Hf2SnS4Se2 [P3m1], at 2 GPa / HSE12s / computed minimum vertical band gap: 2.030 eV
C6H4IN3 [Fdd2] / DD-r²SCANH+SOC / computed minimum vertical band gap: 4.877 eV
C7H8Se [P2_1, no. 4], external pressure of 1 GPa / HSE06+D3(BJ) / computed minimum vertical band gap: 4.064 eV
CsHN2MoO9 [P2_1/c, no. 14] / DD-r²SCANH+SOC / computed minimum vertical band gap: 7.775 eV
BaSrNb4O12 [P2/m] / GGA-PBEsol / computed minimum vertical band gap: 3.085 eV; vs experiment: Ba0.5Sr0.5Nb2O6 (alloy, P4bm): smallest direct gap = 4.4 eV (photoelectrolysis quantum efficiency)
Cr2GaNaO8 [C2/m, no. 12], +1.2% (100) biaxial strain / LAK / computed minimum vertical band gap: 2.637 eV
SnSe (tin selenide) [I4/m, no. 87], external pressure of 2 GPa / HSE / computed minimum vertical band gap: 1.462 eV; vs experiment: SnSe (Pnma) at ambient pressure: smallest direct gap = 1.3 eV (bulk)
C8H6N2O2Se4 [P-1], -0.8% biaxial strain in the (100) plane / HSE06+D3(BJ) / computed minimum vertical band gap: 1.356 eV / direction-averaged hole mass m_h (harmonic mean): 0.541 mₑ